* orthorhombic Fe-Ir-Pd-Ni compound Fe3Ir2PdNi6 in Pmm2, no. 25, +1.2% biaxial strain in the (001) plane: HSE06 density of states N(E) averaged over approximately EF ± 0.4 eV 0.279 states/eV per atom, near-EF spin polarization 4.24 %, largest local magnetic moment (spin contribution) 3.574 Bohr magnetons
* orthorhombic La3Se2S in Immm, no. 71: MACE-MPA-0 (machine-learned potential) (remark: without LO-TO splitting) top zone-centre optical mode 230 1/cm